First-principles data

## Mg2Au3Bi (P4/mmm), (110) face, 7.1 Å thick
r2SCAN+SOC results
electron work function: 4.1 eV

## Zr4CoGa (P4/mcc), (101) face, 6.2 Å thick
DFT-PBEsol results
electron work function: 3.7 eV

## MoPt4 (I4/m), (100) surface, 9.3 Å film
GAM results
electron work function: 5.0 eV

## ordered Ta0.5Nb0.5W (Fm-3m), (110) face, 6.8 Å thick
DFT-HSE06 results
electron work function: 4.9 eV

## LiNi2Si (Fm-3m), (110) face, 3.9 Å thick
DFT-PBEsol results
electron work function: 3.9 eV

## Mo6Ni7 (R-3m), (10-11) surface, 4.0 Å film
r2SCAN+rVV10 results
electron work function: 4.4 eV

## Zr2CuSi4 (Cmcm), (001) face, 7.3 Å thick
DFT-r2SCAN results
electron work function: 4.3 eV

## ZrNbCAs (P-3m1), (11-20) face, 8.4 Å thick
DFT-r2SCAN results
remark: doubtful: the differences between the cells may be largely numerical noise or rounding
electron work function: 4.0 eV

## RuAsTe (P21/c), (001) surface, 11.7 Å film
DFT-PBEsol results
remark: doubtful
electron work function: 4.6 eV

## MoVS3Se, nanosheet
DFT-r2SCAN results
remark: doubtful
electron work function: 6.1 eV

## In2AuCoSb2 (R-3m), (11-20) surface, 6.7 Å film
DFT-PBEsol results
electron work function: 4.5 eV

## GaAl2PAs2 (Immm), (100) face, 5.4 Å thick
DFT-r2SCAN results
electron work function: 4.8 eV

## Cs2TaF2Br4 (C2/m), (110) surface, 6.1 Å film
WC results
electron work function: 3.4 eV

## TaSnSe4 (C2/m), nanosheet, 3-layer-thick film
DFT (LDA) results
remark: doubtful
electron work function: 5.6 eV

## Zr2GaC (R3m), (11-20) face, 9.9 Å thick
r2SCAN+SOC results
electron work function: 2.7 eV

## NiCuAl3, (11-20) surface slab, around 8 angstroms thick, outermost aluminum swapped out for cobalt
DFT-HSE06 results
remark: doubtful: the result may owe much to the strain of another method's geometry
electron work function: 4.2 eV